First-principles data

We ran rev-vdW-DF2 on Ge in place of one Ru atom 4.6 Å below the Ru(10-10) surface (remark: this method missed its lab check on pure metals) and found that its E_f(Ge_Ru) with respect to solid Ge and Ru is 0.33 eV.

We ran r2SCAN ΔSCF on an O atom (neighbours Ga at 1.87 Å (which has 4 O), Zn at 1.96 Å (4 O), In at 2.17 Å (6 O), Zn at 2.24 Å (5 O)) in amorphous multicomponent oxide with In, Ga and Zn cations in a mole ratio of 1:3:6 (melt-quench model no. 3, without defects) (remark: not checked against measurements; a learned potential made the glass) and found that its O 1s core-level binding energy shift relative to the O average in the defect-free film is 0.02 eV.

We ran r²SCAN on an O atom (bonded to 1 In and 3 Zn; 2.56 Å from the defect) at interstitial H (charge -1; as a hydroxyl; nearest metals In at 2.4 Å, In at 2.5 Å, Zn at 2.6 Å, Zn at 2.8 Å and Ga at 3.1 Å) in amorphous InGaZnO4 of low density (5.24 g/cm³) (remark: not checked against measurements; a learned potential made the glass; metals trap two of the electrons, and in HSE06 such forms are almost never as stable as charge +1; includes a lasting rearrangement of the glass; without the cell's charged background, about 0.2 eV higher per unit of positive charge; with the core hole its sign may differ) and found that its O 1s binding energy shift in the initial-state approximation, relative to the O mean in the pristine film is 0.01 eV and its initial-state chemical shift of the O 1s XPS binding energy from the same atom's defect-free value is 0.11 eV.

When the reaction AlCl* → Al* + Cl* on Al/Ni-terminated NiAl(110) precovered with 10.7 O per nm² (in-plane cell area 0.94 nm²) is calculated with r2SCAN+rVV10//rev-vdW-DF2 (remark: the same calculation in rev-vdW-DF2 missed its lab check on clean surfaces' barriers; the surface itself rearranges; only an estimate, as no saddle converged), the ETS − EIS, with the adsorbed reactant as initial state is 1.49 eV and the ETS − E(separately adsorbed products) is 0.22 eV.

We ran r²SCAN on a Zn atom (with a share of the trapped electrons; neighbours O at 1.94, 1.97 and 2.19 Å; nearest metal Ga at 2.37 Å; 2.88 Å from the defect) at interstitial H (charge -1; as a hydroxyl; nearest metals Ga at 2.4 Å, Ga at 2.4 Å, Ga at 2.4 Å, Ga at 2.5 Å and Ga at 2.8 Å) in amorphous multicomponent oxide with In, Ga and Zn cations in a mole ratio of 1:4:1 (remark: a learned potential made the glass; it may ionize in a larger cell; metals trap two of the electrons, and in HSE06 such forms are almost never as stable as charge +1) and found that its change in s-orbital occupation in the atomic sphere relative to the same atom in the defect-free structure is 0.11.

When Ru(CO)4 + H2O → RuH(OH)(CO)4 (gas phase, oxidative addition) is calculated with ωB97X-D3(BJ), the reaction entropy ΔSr (298 K, 1 bar) is -149.3 J/(mol K) and the vibrational zero-point term in ΔrH is 4.0 kJ mol⁻¹.

We ran B3LYP-D4/C-PCM with no outer waters on [Ti(H2NSO3)(OH)3(H2O)2](aq) (distorted octahedral, singlet, ligand bound by 1 amide N; ligand, in any protonation state: sulfamate) and found that its bond length from Ti to the ligand's amide N is 2.539 Å, its length of the shortest Ti–OH bond is 1.802 Å, its greatest titanium–oxygen distance to coordinated OH⁻ is 1.824 Å and its Ti–OH₂ distance is 2.199 Å.

We ran rev-vdW-DF2 on incoming C atom adsorbed on Mo(110) with 12.5 CO per nm² already on the surface (in-plane cell area 1.12 nm²) and found that its closest C(ads)–Mo(surf) contact is 1.95 Å.

When Si nitride Si-N bond cleavage by OH⁻ (SiH(OH)2-NHSiH3 cluster, aqueous phase) (3 additional explicit water molecules, 1 M etchant, associative mechanism) is calculated with PBE0-D3(BJ)/SMD//B3LYP-D4 (remark: this method missed its lab check; ωB97M-V's Si-N barriers are far below those from measured etch rates), the ΔG‡(25 °C, largest rise from reactants or any earlier minimum) is 50.5 kJ mol⁻¹ and the log10 of the per-bond transition state theory rate in s⁻¹ at 25 °C in 1 M etchant is 3.9.

When the gas-phase dissociative electron attachment e⁻ + ScH(OMe)2 → ScH(OMe)⁻ + OCH3 is calculated with CCSD(T)//ωB97X-D3(BJ) (remark: not checked against measurements; spin-contaminated), the thermodynamic threshold (T = 0 K) is 4.50 eV.

When the reaction CH3* → CH2* + H* (decomposition of an adsorbed fragment; the group's H moves to a surface N atom that is three or more bonds from its site, and its C atom bonds to a surface Ga atom that is two bonds from its site) at two bonded surface atoms (Ga-CH3 and N-H) on otherwise clean (11-20)-oriented GaN surface (A = 1.14 nm² per surface cell) is calculated with transition-state theory on RPBE//r2SCAN+rVV10 (remark: r2SCAN+rVV10 missed its lab check on barriers; a structure isn't fully relaxed), the base-10 logarithm of the barrier-crossing rate constant in s⁻¹ at 700 °C is 1.9, the base-10 logarithm of the barrier-crossing rate constant in s⁻¹ at 900 °C is 3.8 and the base-10 logarithm of the barrier-crossing rate constant in s⁻¹ at 1100 °C is 5.1.

When a surface F atom (bonded to 2 In; 0.3 Å below the surface's top heavy atom; one of 3 alike) of fluorinated bixbyite In2O3(111) with a bridging fluorine density of 3.4 × 10¹⁴ cm⁻² is calculated with r2SCAN on r2SCAN+rVV10 geometries, the Bader effective charge of fluorine in the ground state is -0.78 e and the F Bader charge (core-hole state, incl. hole charge) is -0.04 e.